DFT results

compound	system	method	remark	Hf 4f7/2 binding energy shift relative to the substrate peak [eV]
bare, unpassivated amorphous HfO2	surface Hf atom (bonded to 6 O; 2.1 Å below the surface's top heavy atom)	PBEsol ΔSCF on r²SCAN+rVV10 geometries	its lab check passed, but had no case like this; one small patch, and a learned potential made the glass; less sure for a transition metal in a compound	0.35